compound; case; functional; remark; result
non-crystalline InGaZnO4; "O atom (bonded to 1 In, 2 Ga and 1 Zn; 3.39 Å from the defect) at an O vacancy (charge 0; the missing O was bonded to 1 In and 3 Ga; nearest metals Ga at 1.8 Å, Ga at 2.3 Å, Ga at 2.3 Å, In at 2.4 Å and Ga at 3.6 Å)"; LAK on r2SCAN geometries; "such values missed their lab check; a learned potential made the glass; it may ionize in a larger cell"; quadrupole coupling C_Q of ¹⁷O 2.30 MHz
amorphous In-Ga-Zn oxide (In:Ga:Zn = 2:1:3); "O atom (of a hydroxyl; neighbours In at 2.12 Å (which has 5 O), Zn at 2.24 Å (5 O), In at 2.28 Å (6 O); H at 1.009 Å; 1.01 Å from the defect) at interstitial H (charge +1; as a hydroxyl; nearest metals Zn at 2.5 Å, In at 2.7 Å, In at 2.7 Å, In at 2.7 Å and Zn at 2.9 Å)"; HSE06 on r2SCAN geometries; "such values missed their lab check; a learned potential made the glass; includes a lasting rearrangement of the glass; the sign means little, as η is near 1"; "quadrupole coupling C_Q of ¹⁷O -4.31 MHz; field-gradient asymmetry η 0.91"